Calculated properties

## TiV2, (10-10) film, about 13 Å thick, with Ta for the outermost V
DFT (PBEsol) results
density of states within about 0.2 eV of the Fermi level: 1.661 states/eV per atom

## Ag$_{4}$Sc(110) surface (I4/m, tetragonal), 9.2-Å-thick slab
HSE06 hybrid DFT results
density of states within about 0.2 eV of the Fermi level: 0.439 states/eV per atom

## Ti4GaGeN2 (P-6m2), (11-20) surface, 7.5 Å film
DFT-LDA results
density of states within about 0.2 eV of the Fermi level: 0.613 states/eV per atom

## InScSr, (100) thin film, ~7 Å thick, indexed on the ordered crystal's axes
TM results
density of states within about 0.2 eV of the Fermi level: 1.066 states/eV per atom

## MoTaW$_{2}$(010) surface (Immm, orthorhombic), 6.7-Å-thick slab
DFT (PBEsol) results
density of states within about 0.2 eV of the Fermi level: 0.964 states/eV per atom

## CoHf$_{5}$Ru$_{4}$ (P4/mmm, tetragonal)
r2SCAN meta-GGA results
density of states within about 0.2 eV of the Fermi level: 0.370 states/eV per atom

## Cd$_{4}$FeOSe$_{4}$(100) surface (I-4, tetragonal), 18.1-Å-thick slab
r2SCAN+rVV10 results
density of states within about 0.2 eV of the Fermi level: 0.127 states/eV per atom
spin polarisation near the Fermi level: -91.91 %
largest spin moment on one atom: 3.423 μB

## AlGeN$_{2}$Ti$_{4}$(11-20) surface (P-6m2, hexagonal), 6.0-Å-thick slab
r2SCAN meta-GGA results
density of states within about 0.2 eV of the Fermi level: 0.531 states/eV per atom

## Al$_{7}$Ta$_{6}$(10-11) surface (R-3m, rhombohedral), 13.1-Å-thick slab
r2SCAN meta-GGA results
density of states within about 0.2 eV of the Fermi level: 0.601 states/eV per atom

## SrZn$_{2}$, (10-11) thin film, about 14 Å thick, with calcium in place of the outermost strontium
HISS results
density of states within about 0.2 eV of the Fermi level: 0.607 states/eV per atom

## CGe$_{3}$Si$_{4}$(11-20) surface (P3m1, trigonal), 5.5-Å-thick slab
r2SCAN+rVV10 results
remark: doubtful
density of states within about 0.2 eV of the Fermi level: 0.190 states/eV per atom

## AuBa$_{2}$Cu (Amm2, orthorhombic)
r2SCAN+D3(BJ)-ATM results
density of states within about 0.2 eV of the Fermi level: 0.719 states/eV per atom
mean Fermi velocity: 4.314 10⁵ m/s

## Sc5AsSe5 (C2/m), (100) surface, 11.4 Å film
mBEEF results
density of states within about 0.2 eV of the Fermi level: 0.535 states/eV per atom

## La2Ni2Ga (C2/c), (100) surface, 13.6 Å film
r2SCAN+rVV10 results
density of states within about 0.2 eV of the Fermi level: 0.642 states/eV per atom

## Au$_{2}$Cu$_{4}$Pt$_{3}$ (C2/m, monoclinic)
OFR2 results
density of states within about 0.2 eV of the Fermi level: 0.406 states/eV per atom

## GeTa (P2$_{1}$3, cubic)
r2SCAN meta-GGA results
density of states within about 0.2 eV of the Fermi level: 0.321 states/eV per atom

## TiTaSi, (100) film, about 11 Å thick (on the ordered crystal's own axes), with Zr for the outermost Ti
r2SCAN meta-GGA results
density of states within about 0.2 eV of the Fermi level: 0.755 states/eV per atom

## BaRuPF (P4/nmm), (101) surface, 11.2 Å film
EV93 results
density of states within about 0.2 eV of the Fermi level: 0.316 states/eV per atom

## BaIrP (Cmce), (001) surface, 15.4 Å film
BEEF-vdW results
density of states within about 0.2 eV of the Fermi level: 0.846 states/eV per atom

## Al$_{6}$FeGa$_{2}$(10-10) surface (P-62m, hexagonal), 18.2-Å-thick slab
r2SCAN meta-GGA results
density of states within about 0.2 eV of the Fermi level: 0.272 states/eV per atom
spin polarisation near the Fermi level: 8.10 %
largest spin moment on one atom: 1.241 μB

## AlCuIrNi, (110) thin film, about 8 Å thick, with platinum in place of the outermost aluminum
DFT-LDA results
density of states within about 0.2 eV of the Fermi level: 1.076 states/eV per atom

## CaNi4Sn6 (I-42m), (001) surface, 4.7 Å film
r2SCAN meta-GGA results
density of states within about 0.2 eV of the Fermi level: 0.651 states/eV per atom

## CuNi$_{2}$Sb (Fm-3m, cubic)
BLYP results
density of states within about 0.2 eV of the Fermi level: 0.678 states/eV per atom
mean Fermi velocity: 4.643 10⁵ m/s

## Se$_{10}$Sn$_{3}$Ti$_{2}$ (C2/m, monoclinic), two-dimensional (2D) nanosheet, layer number N = 1
MS1 results
remark: doubtful
density of states within about 0.2 eV of the Fermi level: 0.202 states/eV per atom